formula	symmetry	functional	random phase approximation (RPA) relative energy of the sphalerite-type structure [meV atom⁻¹]	abs(E_RPA − E_RPA(zinc blende)) [meV atom⁻¹]
AuSb	Fm-3m	the RPA on a second structure type (on r2SCAN's orbitals)	284	284